First-principles data

1. ordered Sn0.125Ge0.6875Si0.1875 (Pm, no. 6), neutral silicon on the germanium site (SiGe) (site 5 of 11), 32-atom simulation cell: PBEsol computed E_LUMO − E_HOMO 0.000 eV
2. Zr3Ta3SiGe2 (P-6, no. 174): r2SCAN ΔHf -0.6 eV per atom
3. ZrTiMoPd (F-43m, no. 216): r2SCAN average DOS within approximately ±0.4 eV of the Fermi level 0.555 states/eV per atom
4. ruthenium(IV) oxide (C2/m, no. 12), nitrogen replacing oxygen (NO) (site 1 of 3), substituted fraction x = 1/24: r2SCAN cell parameter a 14.01 Å, lattice constant b 3.058 Å, length of lattice vector c 4.674 Å, average of the 3 shortest interatomic distances from the doping site 1.890 Å, lattice volume change on a per-atom basis 0.041 %